First-principles data

1. Ag₂CaP₂ (100) surface (I4/mmm), 4.2 Å film: SevenNet-l3i5 (machine-learned potential) γ_surf 0.60 J m-2
2. Bi₂Se (P3̄m1), P(Se) defect (6-fold site), 1 in 12: GGA-PBEsol length of lattice vector a 4.171 Å, unit-cell edge length c 23.66 Å, ⟨d⟩ from the doped site to its 6 NNs 2.936 Å, per-atom volume change ΔV/V0 -1.305 %
3. N₂TaW (100) surface (Imm2), 7.3 Å film: GGA-PBEsol WF 4.29 eV
4. O₄PtRh (P3m1), P(O) defect (site 2 of 4), 1 in 16: r²SCAN (remark: doubtful: it includes the strain energy of another functional's geometry) substitution energy E_sub 1.87 eV
5. Ba₂O₆TiZr (Cm), neutral Cuᵢ defect, 30-atom cell, from the pure elements: MACE-MPA-0 (machine-learned potential) formation enthalpy 3.98 eV
6. Sr2HfTiO6 (I4/m), (100) surface, 8.4 Å film: GGA-PBE valence band maximum below the vacuum level 6.20 eV
7. Ni3In2Sb2 (Cm): MACE-MPA-0 (machine-learned potential) average volume per atom 18.4 Å³ per atom
8. LaSb₂Y (R3̄m): GGA-PBE N(E) within ~0.2 eV of EF 0.150 states/eV per atom, average vF 5.682 10⁵ m/s